First-principles data

Calculations on the point defect Al_La in A-type La2O3 (total magnetic moment 0 μB for q = 0 and 1 μB for q = -1) with HISS (remark: depends on the cell's size) yield an offset ΔQ of the potential energy curve minima for charge states 0 and -1 of 2.96 amu^½ Å and a ΔR_max between charge states 0 and -1 of 0.15 angstrom.

Calculations on the point defect Li_Hf in m-HfO2 (total magnetic moment 1 μB for q = 0 and 0 μB for q = -1) with r2SCAN meta-GGA yield an offset ΔQ of the potential energy curve minima for charge states 0 and -1 of 3.32 amu^½ Å and a ΔR_max between charge states 0 and -1 of 0.26 angstrom.

Calculations on a nearest-neighbor V_O–V_Ga pair in ZnGaInO4 (P2/m) (ordered cation arrangement, O site bonded to 2 Ga and 2 Zn at 1.99 Å on average, net magnetization 2 μB (q = +1), 1 μB (q = 0)) with HISS (remark: one charge is never the lowest (negative U)) yield an offset ΔQ of the potential energy curve minima for charge states +1 and 0 of 3.73 amu^½ Å and a ΔR_max between charge states +1 and 0 of 0.30 angstrom.

With HISS, we obtain for the point defect Ti_i in diamond cubic Si (total magnetic moment 2 μB for q = +2 and 3 μB for q = +1) (remark: this level is far from its measurements) an offset ΔQ of the potential energy curve minima for charge states +2 and +1 of 0.81 amu^½ Å and a ΔR_max between charge states +2 and +1 of 0.07 angstrom.

With r2SCAN meta-GGA, we obtain for the point defect Pt_i in alpha-GaN (total magnetic moment 0 μB for q = +2 and 1 μB for q = +1) an offset ΔQ of the potential energy curve minima for charge states +2 and +1 of 9.59 amu^½ Å and a ΔR_max between charge states +2 and +1 of 0.50 angstrom.

Calculations on the point defect Ru_Al in alpha-Al2O3 (R-3c) (total magnetic moment 2 μB for q = +1 and 1 μB for q = 0) with DD-r2SCAN yield an offset ΔQ of the potential energy curve minima for charge states +1 and 0 of 0.95 amu^½ Å and a ΔR_max between charge states +1 and 0 of 0.10 angstrom.

With HSE06 hybrid DFT, we obtain for a nearest-neighbor V_Al–Y_Al pair in wurtzite AlN (P63mc) (total magnetization (μB): 1 for q = -2, 0 for q = -3, metastable minimum for q = -2) an offset ΔQ of the potential energy curve minima for charge states -2 and -3 of 2.17 amu^½ Å and a ΔR_max between charge states -2 and -3 of 0.31 angstrom.

With r2SCAN meta-GGA, we obtain for a vacancy of Zr in HfZrO4 (Pc) (net spin 1 μB at charge -3 and 0 μB at charge -4, in a metastable form at charge -4) (remark: one charge is never the lowest (negative U)) an offset ΔQ of the potential energy curve minima for charge states -3 and -4 of 3.16 amu^½ Å and a ΔR_max between charge states -3 and -4 of 0.25 angstrom.

With HISS, we obtain for the point defect Cl_C in 4H-SiC (P63mc) (at the h site of C, total magnetic moment 0 μ_B for q = +3 and 1 μ_B for q = +2, metastable configuration for q = +3) an offset ΔQ of the potential energy curve minima for charge states +3 and +2 of 1.44 amu^½ Å and a ΔR_max between charge states +3 and +2 of 0.25 angstrom.

Calculations on the point defect Al_Si in α-quartz SiO2 (P3221) (total magnetic moment 2 μB for q = +1 and 1 μB for q = 0) with HSE06 hybrid DFT yield an offset ΔQ of the potential energy curve minima for charge states +1 and 0 of 2.65 amu^½ Å and a ΔR_max between charge states +1 and 0 of 0.19 angstrom.

With r2SCAN meta-GGA, we obtain for the point defect P_O in rock-salt MgO (total magnetic moment 1 μB for q = 0 and 0 μB for q = -1) an offset ΔQ of the potential energy curve minima for charge states 0 and -1 of 1.28 amu^½ Å and a ΔR_max between charge states 0 and -1 of 0.08 angstrom.

With HSE06 hybrid DFT, we obtain for vacant O site near the boundary between non-crystalline Al2O3 and non-crystalline InGa3Zn2O8 (3-coordinated site (all Al) in amorphous Al2O3, 0.7 Å away from interface 1) (remark: one site in one model; one charge is only metastable; a lower structure may be missing; this method missed its lab check; includes rebonding) a total mass-weighted displacement, +2/0 of 14.1 amu^½ Å.

Calculations on the H interstitial near the interface between HfO2/SiO2 and Si0.75Ge0.25(001) strained to Si (depth 0.4 Å in Si0.75Ge0.25 from interface 4 between its lower (001) face and SiO2, coordinated by 2 Si at q = +1, by 1 Si at q = -1) with HSE06 hybrid DFT (remark: one site in one model; one charge is only metastable; its depth differs with its charge; this method missed its lab check; includes rebonding) yield a total mass-weighted displacement, +1/-1 of 25.5 amu^½ Å.

Calculations on a nearest-neighbor V_Ge–C_Ge pair in diamond-cubic Ge (total magnetic moment 2 μB for q = -2 and 1 μB for q = -3) with HISS (remark: the spin is unsure) yield an offset ΔQ of the potential energy curve minima for charge states -2 and -3 of 2.76 amu^½ Å and a ΔR_max between charge states -2 and -3 of 0.18 angstrom.

With HISS, we obtain for the point defect O_i in β-Si3N4 (total magnetic moment 0 μB for q = 0 and 1 μB for q = -1) (remark: one charge is never the lowest (negative U)) an offset ΔQ of the potential energy curve minima for charge states 0 and -1 of 2.68 amu^½ Å and a ΔR_max between charge states 0 and -1 of 0.49 angstrom.

Calculations on a vacancy of Mo in 2H-MoS2 (P63/mmc) (net spin 0 μB at charge 0 and 1 μB at charge -1) with HSE06 hybrid DFT (remark: the spin is unsure; may be a broken-symmetry spin state) yield an offset ΔQ of the potential energy curve minima for charge states 0 and -1 of 0.59 amu^½ Å and a ΔR_max between charge states 0 and -1 of 0.03 angstrom.

With DD-r2SCAN, we obtain for the point defect Rh_Zr in monoclinic ZrO2 (total magnetization (μB): 1 for q = -4, 0 for q = -5, metastable minimum for q = -4) (remark: one charge is never the lowest (negative U); it has rearranged away from the named sites) an offset ΔQ of the potential energy curve minima for charge states -4 and -5 of 7.27 amu^½ Å and a ΔR_max between charge states -4 and -5 of 0.69 angstrom.

Calculations on the point defect V_Hf in zircon-type HfSiO4 (total magnetic moment 1 μB for q = +1 and 0 μB for q = 0) with r2SCAN meta-GGA yield an offset ΔQ of the potential energy curve minima for charge states +1 and 0 of 2.28 amu^½ Å and a ΔR_max between charge states +1 and 0 of 0.13 angstrom.

Calculations on interstitial H near the a-HfO2/a-InGa3Zn2O8 interface (z = 1.9 Å into a-InGa3Zn2O8 (z = 0 at interface 2), nearest bonded atoms 1 O at q = +1 and 1 In at q = -1) with HSE06 hybrid DFT (remark: one site in one model; one charge is only metastable; the glass itself may hold the carrier; includes a wider rearrangement of the stack; this method missed its lab check; includes rebonding) yield a total mass-weighted displacement, +1/-1 of 24.5 amu^½ Å.

Calculations on a technetium atom occupying a gallium lattice site in monoclinic gallia (on the Ga site with 6 O neighbours at a mean 2.00 Å, net spin 3 μB at charge +1 and 2 μB at charge 0) with HISS yield an offset ΔQ of the potential energy curve minima for charge states +1 and 0 of 1.35 amu^½ Å and a ΔR_max between charge states +1 and 0 of 0.10 angstrom.

With r2SCAN meta-GGA, we obtain for a nearest-neighbor V_C–Ge_C pair in diamond (C) (total magnetic moment 1 μB for q = -1 and 0 μB for q = -2) an offset ΔQ of the potential energy curve minima for charge states -1 and -2 of 0.16 amu^½ Å and a ΔR_max between charge states -1 and -2 of 0.01 angstrom.

Calculations on vacant O site near the boundary between non-crystalline Al2O3 and non-crystalline In3GaZn2O8 (a-In3GaZn2O8 side, 5.2 Å from interface 2, local coordination 2 In + 2 Zn) with HSE06 hybrid DFT (remark: one site in one model; one charge is only metastable; the glass itself may hold the carrier; a lower structure may be missing; this method missed its lab check; includes rebonding) yield a total mass-weighted displacement, +2/0 of 17.7 amu^½ Å.

Calculations on vacant O site near the boundary between non-crystalline Al2O3 and non-crystalline InGaZnO4 (3-coordinated site (all Ga) in amorphous InGaZnO4, 3.8 Å away from interface 1) with HSE06 hybrid DFT (remark: one site in one model; one charge is only metastable; the glass itself may hold the carrier; a nearby site is lower; a lower state of another sort isn't counted; not converged with the cell's size; a lower structure may be missing; this method missed its lab check; includes rebonding) yield a total mass-weighted displacement, +2/0 of 21.2 amu^½ Å.